Calculated properties

- LaAsSb (P4/nmm): PBEsol theoretical density 7.055 g cm⁻³, mean distance to the closest neighbouring atom 3.010 Å, a-axis length 4.329 Å, c-axis lattice parameter 8.430 Å, average distance from the La site to its 9 nearest neighbors 3.213 Å
- SnC9Si2 (P-4m2): r2SCAN theoretical density 4.521 g cm⁻³, mean distance to the closest neighbouring atom 1.731 Å, a-axis length 2.852 Å, c-axis lattice parameter 12.78 Å, average distance from the C site to its 4 nearest neighbors 1.748 Å
- Ba2Cu2Cd2Te5 (P1), P1 site ordering, fraction of unlike pairs = 56%: PBEsol theoretical density 6.305 g cm⁻³, mean distance to the closest neighbouring atom 2.774 Å, a-axis length 7.416 Å, cell length b 9.104 Å, c-axis lattice parameter 11.16 Å
- Sn7STe6 (C2/m): r2SCAN theoretical density 6.192 g cm⁻³, mean distance to the closest neighbouring atom 3.074 Å, a-axis length 14.79 Å, cell length b 4.462 Å, c-axis lattice parameter 13.32 Å, β (conventional cell) 96.19 degrees
- Mn13Sn3 (Pm-3m): PBEsol (remark: doubtful) theoretical density 8.741 g cm⁻³, mean distance to the closest neighbouring atom 2.426 Å, a-axis length 5.880 Å, average Mn-site bond length (first coordination sphere) 2.673 Å
- Cu2ZnO4 (Fd-3m): r2SCAN theoretical density 5.996 g cm⁻³, mean distance to the closest neighbouring atom 1.960 Å, a-axis length 8.282 Å, shortest interatomic distance involving Cu 1.984 Å
- CaLaAlSn (Amm2): r2SCAN theoretical density 4.449 g cm⁻³, mean distance to the closest neighbouring atom 3.053 Å, a-axis length 4.384 Å, cell length b 4.770 Å, c-axis lattice parameter 11.59 Å, average distance from the Al site to its 2 nearest neighbors 2.800 Å
- Y4CoRhPd (P2/m): r2SCAN theoretical density 6.638 g cm⁻³, mean distance to the closest neighbouring atom 2.912 Å, a-axis length 8.307 Å, cell length b 4.791 Å, c-axis lattice parameter 8.320 Å, β (conventional cell) 109.5 degrees
- SrNi2GaAl (I-4m2): r2SCAN theoretical density 5.678 g cm⁻³, mean distance to the closest neighbouring atom 2.602 Å, a-axis length 4.109 Å, c-axis lattice parameter 10.45 Å, average distance from the Ni site to its 5 nearest neighbors 2.472 Å
- MnPtPdNi5 (P4/mmm): PBEsol theoretical density 11.43 g cm⁻³, mean distance to the closest neighbouring atom 2.496 Å, a-axis length 3.676 Å, c-axis lattice parameter 6.984 Å, average distance from the Mn site to its 12 nearest neighbors 2.508 Å
- IrNi4 (I4/mmm): PBEsol theoretical density 12.61 g cm⁻³, mean distance to the closest neighbouring atom 2.464 Å, a-axis length 2.573 Å, c-axis lattice parameter 16.99 Å, average distance from the Ir site to its 12 nearest neighbors 2.561 Å
- Cu2Cd2SSe3 (Cmmm): r2SCAN theoretical density 6.547 g cm⁻³, mean distance to the closest neighbouring atom 2.658 Å, a-axis length 7.685 Å, cell length b 10.70 Å, c-axis lattice parameter 3.829 Å, average distance from the Cd site to its 6 nearest neighbors 2.701 Å